At the r²SCAN with HSE06 band edges level, an interstitial platinum atom in normal spinel magnesium aluminum oxide (remark: a lower state may be missing; spin-orbit coupling matters here, and is left out; less sure for a partly filled d or f shell; an unsure finite-size correction; the host's gap may be too narrow; the guest may have taken a host atom's site) shows a (2+/4+) charge transition level above the VBM of 2.33 eV and a (2+/4+) charge transition level below the CBM of 4.85 eV.

According to hybrid DFT (HSE06), an interstitial nitrogen atom in HZO in Pc, #7 (spin-polarized, total moment 0 μB at charge state +3 and 1 μB at charge state +2, not the lowest-energy structure but a metastable one at charge state +2) has a (2+/3+) charge transition level above the VBM of 1.64 eV and a (2+/3+) charge transition level below the CBM of 3.98 eV.